Computed values

| formula | system | functional | remark | result |
|---|---|---|---|---|
| MoO$_2$Cl$_2$ bound to hydroxylated monoclinic HfO$_2$(001), areal density of bridging OH 7.6/nm² | coverage 0.95 × 10¹⁴ cm⁻², molecular state | ωB97M-V//r2SCAN+rVV10 | not checked against measurements | E$_{ads}$ (negative for stable adsorption) -2.11 eV |
| Ta(OMe)5 adsorbed on α-cristobalite SiO2(101) with 4.9 single silanols per nm² | coverage 0.61 per nm², intact | rev-vdW-DF2//r2SCAN+rVV10 | the same calculation in r2SCAN+rVV10 missed its lab check; counts from the monomer, though the vapour can be largely dimers | E$_{ads}$ (negative for stable adsorption) -1.19 eV |
| cyclo[CH$_2$CH$_2$CH$_2$CH$_2$CH$_2$]/RuAl(100) adsorption system (Al-terminated surface) | - | rev-vdW-DF2 | this method missed its lab check | adsorption energy (negative values indicate binding) -0.41 eV; reaction energy of formation from gaseous CH$_4$ and gaseous H$_2$ 3.05 eV |
| Mo(110) with adsorbed Si(CH$_3$)$_3$(N(CH$_3$)$_2$) | - | RPBE//rev-vdW-DF2 | the same calculation in rev-vdW-DF2 missed its lab check | adsorption energy (negative values indicate binding) 0.48 eV; energy of formation from CH$_4$(g), NH$_3$(g), SiH$_4$(g) and H$_2$(g) 3.62 eV |